{"formula": "SiO₂/GaN (polar faces)", "case": "N atom (bonded to 4 Ga at 1.89 to 2.01 Å; 2.8 Å from the defect's centre; 1.4 Å into the GaN from the interface at the Ga face (0001) of GaN) at an O vacancy with added F (charge 0; spin moment 1 μB; 1.0 Å into the amorphous SiO2 from the interface at the Ga face (0001) of GaN) in a stack", "xc": "HSE06", "remark": "one small model of the interface", "intrinsic-atomic-orbital (IAO) charge of N (ground state) [e]": -0.87}
{"formula": "Si₃N₄/Al₀.₂₅Ga₀.₇₅N (polar faces)", "case": "N atom (bonded to 2 Al at 1.83 to 2.02 Å and 2 Ga at 1.90 Å; 4.6 Å from the defect's centre; 1.3 Å into the Al0.25Ga0.75N from the interface at the N face (000-1) of Al0.25Ga0.75N) at an N vacancy (charge 0; spin moment 1 μB; 5.8 Å into the Al0.25Ga0.75N from the interface at the N face (000-1) of Al0.25Ga0.75N) in a stack", "xc": "HSE06", "remark": "one small model of the interface", "intrinsic-atomic-orbital (IAO) charge of N (ground state) [e]": -1.01}
{"formula": "Si₃N₄ capped with SiO₂", "case": "N atom (bonded to 1 B at 1.49 Å and 2 Si at 1.77 Å; bonded to the added B; 5.2 Å into the amorphous Si3N4 from the interface) at a Si dangling bond (backed by three N) with B in place of the Si (charge -2; 6.6 Å into the amorphous Si3N4 from the interface) in a stack", "xc": "HSE06", "remark": "one small model of the interface; its carriers may lie in a trap of the stack's own", "intrinsic-atomic-orbital (IAO) charge of N (ground state) [e]": -0.92}
{"formula": "Si₃N₄/GaN (polar faces)", "case": "N atom (bonded to 1 H at 1.01 Å and 3 Ga at 1.95 to 1.97 Å; bonded to the added H; 6.2 Å into the GaN from the interface at the N face (000-1) of GaN) at interstitial H (charge +1; 5.2 Å into the GaN from the interface at the N face (000-1) of GaN) in a stack", "xc": "HSE06", "remark": "one small model of the interface", "intrinsic-atomic-orbital (IAO) charge of N (ground state) [e]": -0.79}